{"formula": "BaMnSbSe4", "sg": "P4/nbm", "xc": "DFT-r2SCAN", "density [g/cm³]": 4.75, "energy above competing phases [meV/atom]": 88, "cohesive energy [eV/atom]": 3.57}
{"formula": "tetragonal CoFeTa2TiGeC3", "sg": "P4mm, #99", "xc": "DFT-r2SCAN", "density [g/cm³]": 10.31, "energy above competing phases [meV/atom]": 97, "cohesive energy [eV/atom]": 6.82, "states at Fermi level [per eV per atom]": 0.35}
{"formula": "MnHf2MoN2", "sg": "P4mm", "xc": "DFT-r2SCAN", "remark": "the magnetic order is undecided", "net moment [μB per atom]": 0.00}
{"formula": "Y2Si5", "sg": "Pmmn", "xc": "DFT-r2SCAN", "volume [Å³ per atom]": 19.6}
{"formula": "triclinic platinum iridium bromide PtIrBr7", "sg": "P-1, #2", "xc": "r2SCAN+rVV10", "energy of formation [eV per atom]": -0.34}
{"formula": "trigonal Ca-Sn-Bi compound Ca4SnBi4", "sg": "P3m1, #156", "xc": "DFT-r2SCAN", "density [g/cm³]": 6.05, "energy above competing phases [meV/atom]": 32, "cohesive energy [eV/atom]": 3.11, "states at Fermi level [per eV per atom]": 0.07}
{"formula": "tetragonal copper zinc beryllium oxide Cu8ZnBe3O16", "sg": "P-4m2, #115", "xc": "DFT-HSE06", "theoretical band gap [eV]": 1.57}
{"formula": "V2CS2", "sg": "P-3m1", "case": "(0001) surface", "xc": "DFT-r2SCAN", "work function [eV]": 5.69}
{"formula": "tetragonal yttrium manganese nickel silicide YMnNiSi2", "sg": "P4/nmm, #129", "xc": "DFT-r2SCAN", "bulk modulus [GPa]": 113}
{"formula": "tetragonal ZnMn2Ba2As2Te2", "sg": "P-4m2, #115", "xc": "r2SCAN+rVV10", "density [g/cm³]": 5.81, "energy above competing phases [meV/atom]": 55, "cohesive energy [eV/atom]": 3.78}
{"formula": "orthorhombic zirconium gallium silicide ZrGaSi2", "sg": "Pmma, #51", "xc": "DFT-r2SCAN", "density [g/cm³]": 5.20, "energy above competing phases [meV/atom]": 44, "cohesive energy [eV/atom]": 4.92, "states at Fermi level [per eV per atom]": 0.20}
{"formula": "monoclinic lanthanum scandium oxide La3ScO6", "sg": "Pm, #6", "case": "non-spin-polarized", "xc": "r2SCAN+U", "energy of formation [eV per atom]": -3.79}